Calculated properties

[scalar-relativistic r²SCAN] isolated neutral Rb–Pb diatomic system, lowest-energy state found, with respect to the isolated atoms (remark: not checked against measurements): interaction energy (0.35 Å apart) = 10322.7 eV, interaction energy (0.4 Å apart) = 7130.4 eV, interaction energy (0.45 Å apart) = 5016.5 eV, interaction energy (0.5 Å apart) = 3580.6 eV, interaction energy (0.6 Å apart) = 1959.4 eV, interaction energy (0.7 Å apart) = 1156.2 eV